DFT results

## monoclinic ordered Ge3Sn0.5Si1.5C3 (Pm), biaxially strained by +2% in the (001) plane, cell otherwise fixed
rSCAN results
hole mass (harmonic mean over directions): 0.392 m_e

## trigonal NaHf2Cl6 (P-31m)
v2-sregTM results
density of states within about 0.2 eV of the Fermi level: 0.860 states/eV per atom

## C12H12Br2Cl2CuN2 (P-1), -1.5% biaxial strain in the (001) plane
HSE06+D3 results
largest spin moment on one atom: 0.585 μB

## hexagonal Fe6GaGe (P-6m2)
N12 results
formation energy: -0.21 eV/atom

## monoclinic Sc4P2Se3 (C2/m)
BEEF-vdW results
hole mass (harmonic mean over directions): 0.414 m_e

## Cr3AgO8 (C2/m)
LDA results
net magnetic moment: 0.24 μB/atom

## In3AlNAs3 (P3m1), +2.4% biaxial strain in the (0001) plane
HSE06 results
calculated band gap: 0.00 eV

## orthorhombic Nb2Ni (Fmmm)
HSE06 results
calculated band gap: 0.00 eV

## orthorhombic Ba2SrSn3O9 (Cmmm)
SCAN results
remark: doubtful: it includes the strain energy of another functional's geometry
formation energy: -2.53 eV/atom

## tetragonal NbRh2Co (P4/mmm)
PET-OMat-S (machine-learned potential) results
volume: 14.0 Å³/atom

## orthorhombic In2AlAsSb2 (F222), at the lattice parameters of In2AlPSb2
r2SCAN results
density of states within about 0.2 eV of the Fermi level: 0.369 states/eV per atom

## SrCoS2 (P4/nmm)
PET-OMat-S (machine-learned potential) results
formation energy: -1.15 eV/atom

## tetragonal Ni5GaP (P4/mmm), biaxially strained by +2% in the (100) plane, cell otherwise fixed
HSE03 results
calculated band gap: 0.00 eV

## orthorhombic NbRu4Al3 (Cmmm), (100)-plane biaxial strain: -0.8%
HISS results
density of states within about 0.2 eV of the Fermi level: 0.206 states/eV per atom

## orthorhombic Na3BrI2 (Imm2)
r2SCAN results
remark: doubtful
hole mass (harmonic mean over directions): 1.958 m_e

## VNbCN (C2/m), at 9 GPa
PBEsol results
volume: 9.6 Å³/atom

## orthorhombic Si4CSn3 (Pmm2), biaxially strained by +2% in the (001) plane, cell otherwise fixed
TM results
density of states within about 0.2 eV of the Fermi level: 0.145 states/eV per atom

## tetragonal Ir2MnZn5 (I4/mmm)
PBEsol results
formation energy: -0.14 eV/atom

## trigonal CuPdAu2In (P3m1)
LDA results
density of states within about 0.4 eV of the Fermi level: 0.355 states/eV per atom

## orthorhombic Cu5Al6 (Immm)
r2SCAN+rVV10 results
density of states within about 0.4 eV of the Fermi level: 0.238 states/eV per atom

## monoclinic MnFe3PtNi3 (Cm)
HSE06 results
remark: not the ground state
net magnetic moment: 2.01 μB/atom

## trigonal InAl3N3As (P3m1)
PBEsol results
density of states within about 0.2 eV of the Fermi level: 0.139 states/eV per atom

## monoclinic Bi3SbV4O16 (P2), (100)-plane biaxial strain: +1.6%
HSE06 results
calculated band gap: 3.06 eV

## cubic FeF3 (Pm-3m), parallel spins
HSE06 results
net magnetic moment: 1.25 μB/atom